A neutral molybdenum vacancy (8-fold site) in Ta2WMo2 [Fmm2] (supercell size: 35 atoms) was studied in DFT (r2SCAN), where its electronic density of states near the Fermi level (within about 0.4 eV) equals 0.669 states/eV per atom.

Within HSEsol, tellurium substituting for iridium in Ba2IrO4 [I4/mmm] (site fraction 1/5) is found to have an electronic density of states near the Fermi level (within about 0.4 eV) of 0.207 states/eV per atom.

Within MS-B86bl, lead substituting for tin in YZnSn [P6_3/mmc] (site fraction 1/12) is found to have an electronic density of states near the Fermi level (within about 0.4 eV) of 0.194 states/eV per atom.

Within r²SCAN+rVV10, a neutral scandium-on-nickel antisite defect in Sc3NiCu2 [Cmmm] (supercell size: 24 atoms) is found to have an electronic density of states near the Fermi level (within about 0.4 eV) of 0.725 states/eV per atom.